Calculated properties

| Crystal | Space group | Theory | d_min(W–first shell) [Å] | Longest W–X distance (X = first-shell neighbor) [Å] |
|---|---|---|---|---|
| Ta3W4Ag | Pm | GGA-PBE | 2.703 | 3.317 |